PET-OMat-S (machine-learned potential) predicts that In$_{2}$Se$_{3}$TeZn (Cm, no. 8) has a bulk modulus K of 28 GPa.

PET-MAD-S 1.6 (machine-learned potential) predicts that BGa$_{2}$P$_{2}$Sb (P1, no. 1) has a bulk modulus K of 85 GPa.

PET-OMat-S (machine-learned potential) predicts that Ge$_{3}$Pd$_{2}$Pt$_{4}$ (Amm2, no. 38) has a bulk modulus K of 169 GPa.

MACE-MPA-0 (machine-learned potential) predicts that Cd$_{4}$MgSTe$_{4}$ (Cm, no. 8) has a bulk modulus K of 37 GPa.

rigid-ion Morse (force field) predicts that CoNiO$_{6}$Zr$_{2}$ (R3, no. 146) has a bulk modulus K of 152 GPa.

GFN1-xTB (tight binding) gives CSi$_{7}$ (P$\bar{4}$3m, no. 215) a bulk modulus K of 106 GPa.

EAM (force field) gives AlCu$_{12}$NiTi$_{2}$ (Fmm2, no. 42) a bulk modulus K of 75 GPa.

MACE-MPA-0 (machine-learned potential) gives BNi$_{5}$Si$_{2}$Ti (Amm2, no. 38) a bulk modulus K of 187 GPa.

PBE predicts that Ga$_{2}$InSb$_{3}$ (Imm2, no. 44) has a bulk modulus K of 42 GPa.

PET-OMAD-S (machine-learned potential) gives Pb2SeS (P4/mmm) a bulk modulus K of 50 GPa.

PBEsol gives CdO$_{4}$Zn$_{3}$ (Amm2, no. 38) a bulk modulus K of 120 GPa.

PET-OMat-S (machine-learned potential) gives Cr$_{2}$GaNb (Ama2, no. 40) a bulk modulus K of 148 GPa.

MACE-MPA-0 (machine-learned potential) predicts that Ge$_{5}$Si$_{3}$ (P$\bar{4}$3m, no. 215) has a bulk modulus K of 76 GPa.

SevenNet-0+D3(BJ) (machine-learned potential) gives Cl$_{8}$TiZr (P2, no. 3) a bulk modulus K of 13 GPa.

MACE-MPA-0 (machine-learned potential) predicts that Ca$_{3}$N$_{4}$SrZn$_{2}$ (Amm2, no. 38) has a bulk modulus K of 78 GPa.

MACE-MPA-0 (machine-learned potential) predicts that BaCdO$_{2}$ (P4/mmm, no. 123) has a bulk modulus K of 76 GPa.

LDA gives Ge5Si7 (Cm) a bulk modulus K of 88 GPa.

rigid-ion Morse (force field) gives MgO$_{6}$Sn$_{2}$Zn (R3, no. 146) a bulk modulus K of 149 GPa.

PBE gives BaO$_{6}$PbZr$_{2}$ (Pmm2, no. 25) a bulk modulus K of 127 GPa.

PET-MAD-S 1.6 (machine-learned potential) predicts that NbMoAs2 (P21/m) has a bulk modulus K of 142 GPa.

r2SCAN predicts that cubic BaNbO$_{3}$ has a bulk modulus K of 185 GPa.

Measurements on TaN (phase not stated) find a bulk modulus of 288 GPa. PBE predicts that TaN (tantalum mononitride) (I4$_{1}$md, no. 109) has a bulk modulus K of 336 GPa.

PBE predicts that CdZn4S4Te (R3m) has a bulk modulus K of 58 GPa.

PET-MAD-S 1.6+D3(BJ) (machine-learned potential) gives BiF$_{2}$N$_{2}$Sb (C2/c, no. 15) a bulk modulus K of 74 GPa.

PBEsol predicts that HfTi2N3 (P-3m1) has a bulk modulus K of 287 GPa.

PET-MAD-S 1.6 (machine-learned potential) predicts that AlAuGa$_{4}$In$_{2}$Sb$_{8}$ (Cm, no. 8) has a bulk modulus K of 50 GPa.

PBE gives O$_{4}$RuW (Cmmm, no. 65) a bulk modulus K of 250 GPa.

rigid-ion Morse (force field) predicts that O$_{8}$SiSn$_{2}$Ti (Immm, no. 71) has a bulk modulus K of 238 GPa.

PET-OMat-S+D3(BJ) (machine-learned potential) gives InGa2Al2As5 (R3m) a bulk modulus K of 65 GPa.

r²SCAN+D3(BJ) predicts that AlGaN$_{6}$Sc$_{4}$ (C2/m, no. 12) has a bulk modulus K of 225 GPa.

PBEsol predicts that Hf$_{3}$N$_{4}$Zr (Pm$\bar{3}$m, no. 221) has a bulk modulus K of 288 GPa.

PET-OMat-S+D3(BJ) (machine-learned potential) predicts that Cd$_{4}$S$_{2}$SeTe (Cm, no. 8) has a bulk modulus K of 50 GPa.